[DFT-PBEsol] rhombohedral Bi₂GaScO₆ in #146 (remark: doubtful: it includes the strain energy of another functional's geometry): formation energy = -1.98 eV per atom